Ta (Im-3m), (110)[001] shear loading, all other σij = 0 by r2SCAN meta-GGA (remark: past the first instability in r2SCAN) => interatomic distance of the Ta-Ta neighbours stretched most by the load at 17.5% strain in shear 3.122 angstrom, interatomic distance of the Ta-Ta neighbours stretched most by the load at 21% strain in shear 3.190 angstrom, interatomic distance of the Ta-Ta neighbours stretched most by the load at 24.5% strain in shear 3.258 angstrom, interatomic distance of the Ta-Ta neighbours stretched most by the load at 28% strain in shear 3.325 angstrom, interatomic distance of the Ta-Ta neighbours stretched most by the load at 31.5% strain in shear 3.392 angstrom, interatomic distance of the Ta-Ta neighbours stretched most by the load at 35% strain in shear 3.461 angstrom